r2SCAN meta-GGA run on low-density amorphous InGaZnO4 (5.53 g/cm³), O atom (bonded to 2 Ga and 1 Zn; 2.46 Å from the defect) at an O vacancy holding one H (charge -1; as H on metal; the missing O was bonded to 2 In and 1 Ga; nearest metals In at 1.4 Å, In at 2.1 Å, Ga at 2.7 Å, Ga at 3.2 Å and Zn at 3.2 Å) (remark: not checked against measurements; a learned potential made the glass; it may ionize in a larger cell; metals trap two of the electrons, and in HSE06 such forms are almost never as stable as charge +1; without the cell's charged background, about 0.2 eV higher per unit of positive charge; with the core hole its sign may differ) finished: ΔEB(O 1s, initial state) with respect to the pristine-film O average = -0.53 eV, O 1s binding energy shift in the initial-state approximation, relative to the same atom without the defect = -0.04 eV